{"compound": "BaIn7", "space_group": "P4/mmm", "method": "r²SCAN", "calculated bandgap energy [eV]": 0.00}